tetragonal Zr<sub>5</sub>Mo intermetallic (P4/mmm, #123), (101) surface, 9.5 Å film by DFT-PBEsol → density of states within about 0.2 eV of the Fermi level 1.480 states/eV per atom
CaAg<sub>2</sub>In intermetallic, (10-10) thin film, about 8 Å thick (on the ordered crystal's own axes), with Cd for the outermost Ag by HISS → density of states within about 0.2 eV of the Fermi level 0.362 states/eV per atom
monoclinic Mn<sub>3</sub>Fe<sub>4</sub> intermetallic (C2/m, #12), (100) surface, 8.0 Å film by DFT-PBEsol → density of states within about 0.2 eV of the Fermi level 1.282 states/eV per atom, spin polarisation near the Fermi level 41.51 %, largest spin moment on one atom 2.533 μB
hexagonal Mg<sub>3</sub>Y<sub>3</sub>Pd<sub>2</sub>Au intermetallic (P-62m, #189), (10-10) surface, 6.4 Å film by mBEEF → density of states within about 0.2 eV of the Fermi level 0.828 states/eV per atom
monoclinic lanthanum aluminum silicide (La<sub>2</sub>AlSi) (P2<sub>1</sub>/m, #11) by WC → density of states within about 0.2 eV of the Fermi level 0.947 states/eV per atom
ZrWMoN2 (Cc), (010) surface, 10.4 Å film by DFT-HSE06 → density of states within about 0.2 eV of the Fermi level 0.317 states/eV per atom
Ta2Nb (I4/mmm), (100) surface, 11.5 Å film by DFT-r2SCAN → density of states within about 0.2 eV of the Fermi level 1.064 states/eV per atom
CmPd3, (111) film, about 7 Å thick, with Hf for the outermost Cm by DFT-HSE06 → density of states within about 0.2 eV of the Fermi level 0.342 states/eV per atom, spin polarisation near the Fermi level 5.28 %, largest spin moment on one atom 6.749 μB
orthorhombic Zr<sub>2</sub>Zn<sub>3</sub> intermetallic (Fdd2, #43), (100) surface, 9.3 Å film by DFT-HSE06 → density of states within about 0.2 eV of the Fermi level 0.865 states/eV per atom
tetragonal LaNb<sub>2</sub>Al<sub>4</sub> intermetallic (I4/mmm, #139), (100) surface, 14.0 Å film by DFT-PBEsol → density of states within about 0.2 eV of the Fermi level 0.714 states/eV per atom
monoclinic nickel niobium oxide (NiNbO<sub>4</sub>) (C2/m, #12), (100) surface, 11.4 Å film by DFT-HSE06 → density of states within about 0.2 eV of the Fermi level 0.081 states/eV per atom, spin polarisation near the Fermi level 99.36 %, largest spin moment on one atom 1.468 μB
Ti2GeN (R-3m), (11-20) surface, 4.5 Å film by DFT (LDA) → density of states within about 0.2 eV of the Fermi level 0.802 states/eV per atom
monoclinic TaNi<sub>5</sub> intermetallic (C2/m, #12), (100) surface, 11.4 Å film by DFT-r2SCAN → density of states within about 0.2 eV of the Fermi level 0.973 states/eV per atom
La<sub>3</sub>Ag<sub>2</sub>Zn intermetallic, (110) thin film, about 11 Å thick ({110} on the underlying cubic axes), with Y for the outermost La by DFT-r2SCAN → density of states within about 0.2 eV of the Fermi level 0.950 states/eV per atom
hexagonal CaCu<sub>2</sub>Al intermetallic (P6<sub>3</sub>/mmc, #194), (10-10) surface, 7.3 Å film by r2SCAN+D3(BJ)-ATM → density of states within about 0.2 eV of the Fermi level 0.570 states/eV per atom
PtAg<sub>3</sub> intermetallic, (010) thin film, about 8 Å thick ({110} on the underlying cubic axes), with Cu for the outermost Ag by DFT-HSE06 → density of states within about 0.2 eV of the Fermi level 0.290 states/eV per atom